DFT results

According to HSE06, PbC2O4 (C2/c, No. 15) (+1.6% biaxial strain parallel to (010)) has a calculated smallest direct gap of 4.357 eV.

According to r2SCAN0, Ba4SbAsBr2 (I-4m2) (on the lattice of Sr4SbAsBr2) has a calculated smallest direct gap of 1.500 eV.